compound & symmetry & theory & hole eff. mass (directional harmonic avg.) [m₀] \\
\hline
O4ScTa & P-4m2 & GGA-PBE & 1.329 \\